## strontium hafnium titanium selenide (Sr2HfTiSe6) (space group P4mm), external pressure of 1.5 GPa
LDA results
density of states within about 0.2 eV of the Fermi energy: 0.188 states/eV per atom

## Ti-Ta-Al compound Ti2TaAl3 (space group Cmmm), [100] axis strained uniaxially by -2.4%
r2SCAN results
density of states within about 0.2 eV of the Fermi energy: 0.612 states/eV per atom
ΔE vs. the undeformed cell: 3.685 meV per atom
axial stress under uniaxial loading (tensile positive): -2.684 GPa

## Rh-Ni-Al compound RhNiAl (space group Fmmm)
r2SCAN results
density of states within about 0.2 eV of the Fermi energy: 0.616 states/eV per atom

## Cu2CdPbTe4 (space group I-42m)
PBEsol results
density of states within about 0.2 eV of the Fermi energy: 0.262 states/eV per atom

## Ca-Au-Al compound Ca2Au5Al2 (space group P4/mmm)
LDA results
remark: doubtful
density of states within about 0.2 eV of the Fermi energy: 0.369 states/eV per atom

## scandium manganese iron carbide (ScMnFe2C) (space group P4/mmm)
PBEsol+SOC results
density of states within about 0.2 eV of the Fermi energy: 1.066 states/eV per atom
largest local magnetic moment (spin contribution): 1.640 μ_B
maximum on-site orbital magnetic moment (absolute value): 0.042 μ_B

## strontium nickel copper arsenide (Sr2NiCuAs2) (space group P-6m2)
PBEsol+SOC results
density of states within about 0.2 eV of the Fermi energy: 0.466 states/eV per atom

## zirconium lead phosphide (Zr2PbP) (space group P6_3/mmc), biaxially strained by -1.5% in the (10-10) plane
BLYP results
remark: doubtful: the average over energy may be far from the value at the Fermi level itself, and can even change the other way
density of states within about 0.2 eV of the Fermi energy: 0.742 states/eV per atom

## Y-Ag-Al compound YAgAl (space group C2/m)
SCAN+rVV10 results
density of states within about 0.2 eV of the Fermi energy: 0.499 states/eV per atom

## Rh-Ni-Al compound Rh4NiAl5 (space group P4/mmm), in the Co4NiAl5 lattice
r2SCAN results
density of states within about 0.2 eV of the Fermi energy: 0.315 states/eV per atom

## TiHf2SSe5 (space group P3m1), biaxially strained by +1.5% in the (0001) plane
LDA+SOC results
density of states within about 0.2 eV of the Fermi energy: 0.160 states/eV per atom

## yttrium tin silicide (Y2Sn3Si2) (space group C2/m)
HSE06 results
density of states within about 0.2 eV of the Fermi energy: 0.403 states/eV per atom
modulus of rigidity (Hill average): 22.16 GPa
VRH-averaged elastic modulus E: 59.32 GPa
Poisson's ratio ν_H in the Hill approximation: 0.338
polycrystalline longitudinal sound velocity: 3.893 km/s
S-wave velocity of the polycrystalline material: 1.924 km/s

## titanium platinum ruthenium silicide (TiPtRu2Si4) (space group Pm), in the TiPtNi2Si4 lattice
PBEsol results
density of states within about 0.2 eV of the Fermi energy: 0.638 states/eV per atom

## indium telluride (InTe2) (space group P-3m1), +1% biaxial strain parallel to (10-10), zero out-of-plane strain
r²SCAN+SOC results
density of states within about 0.2 eV of the Fermi energy: 0.569 states/eV per atom
average band velocity magnitude at E_F: 6.661 10⁵ m/s

## nickel indium tin antimonide (Ni4InSn2Sb) (space group I4/mmm)
PBEsol results
density of states within about 0.2 eV of the Fermi energy: 0.636 states/eV per atom

## Sr-Pd-Pb compound SrPdPb3 (space group I4mm), in the SrPdSn3 lattice
PBEsol results
remark: doubtful
density of states within about 0.2 eV of the Fermi energy: 0.314 states/eV per atom

## Cr-Pt compound CrPt5 (space group P4/mmm), biaxially strained by +1% in the (001) plane
LDA results
density of states within about 0.2 eV of the Fermi energy: 1.316 states/eV per atom

## Mg-Cu-Zn compound MgCu2Zn6 (space group C2/m), in the MgAu2Zn6 lattice
r²SCAN+SOC results
density of states within about 0.2 eV of the Fermi energy: 0.292 states/eV per atom

## lead telluride (PbTe2) (space group I4/mcm)
LDA+SOC results
density of states within about 0.2 eV of the Fermi energy: 0.200 states/eV per atom

## Cu4Si (space group I4/m), +1% uniaxial strain along [110]
LDA results
density of states within about 0.2 eV of the Fermi energy: 0.255 states/eV per atom

## CuSc4SeS2 (space group P2/m)
PBEsol results
density of states within about 0.2 eV of the Fermi energy: 0.603 states/eV per atom

## yttrium hypocarbide (Y2C) (space group R-3m)
MS0 results
density of states within about 0.2 eV of the Fermi energy: 0.692 states/eV per atom
average band velocity magnitude at E_F: 1.990 10⁵ m/s

## Hf4BP3 (space group Pm-3m), external pressure of 6 GPa
PBEsol+SOC results
density of states within about 0.2 eV of the Fermi energy: 0.359 states/eV per atom

## Ir7Al3 (space group C2/m), on the lattice of Pt7Al3
MS-B86bl results
density of states within about 0.2 eV of the Fermi energy: 0.682 states/eV per atom

## UCoP2 (space group I4/mmm)
LDA results
density of states within about 0.2 eV of the Fermi energy: 1.572 states/eV per atom
spin polarization near the Fermi level: 15.77 %
largest local magnetic moment (spin contribution): 0.480 μ_B

## Zn2InP2 (space group I4/mmm)
PBEsol results
density of states within about 0.2 eV of the Fermi energy: 0.384 states/eV per atom
elastic tensor component C11: 83.70 GPa
elastic tensor component C12: 43.81 GPa
elastic tensor component C13: 30.17 GPa
elastic tensor component C33: 50.07 GPa
elastic tensor component C44: -14.61 GPa

## Rh-Al compound RhAl2 (space group I4/mmm)
SCAN results
density of states within about 0.2 eV of the Fermi energy: 0.273 states/eV per atom
average band velocity magnitude at E_F: 6.269 10⁵ m/s

## SnGe4Pb (space group P3m1)
SCAN results
density of states within about 0.2 eV of the Fermi energy: 0.115 states/eV per atom

## Ba-Ir-Ni-Zn compound Ba2IrNiZn6 (space group R-3m)
LDA results
density of states within about 0.2 eV of the Fermi energy: 0.358 states/eV per atom

## niobium(IV) sulfide (NbS2) (space group R-3m), +2.4% biaxial strain parallel to (0001), zero out-of-plane strain
LDA results
density of states within about 0.2 eV of the Fermi energy: 0.651 states/eV per atom
average band velocity magnitude at E_F: 4.160 10⁵ m/s
ΔE vs. the undeformed cell: 12.74 meV per atom
mean in-plane normal stress in the tension-positive convention: 4.436 GPa

## Li-Au-Al compound LiAu2Al (space group Fm-3m), in the ZrAu2Al lattice
r2SCAN results
density of states within about 0.2 eV of the Fermi energy: 0.285 states/eV per atom
average band velocity magnitude at E_F: 12.12 10⁵ m/s

## GeSnC (space group Ima2)
r2SCAN results
density of states within about 0.2 eV of the Fermi energy: 0.342 states/eV per atom